DFT results

Task: estimate the optB88-vdW on rev-vdW-DF2 geometries result for an ordered monolayer of the carboxylic acid C3H6O2 (R-COOH → RCOO* + H*, R = ethyl, H* on a surface anion) on unmodified GaN (10-10) surface (remark: not checked against measurements; a small difference, which magnifies errors).
Answer: incremental reaction energy per added molecule (2.43 → 3.04 nm⁻², negative if exothermic) -3.8 eV and incremental reaction energy per added molecule (3.04 → 4.06 nm⁻², negative if exothermic) -2.5 eV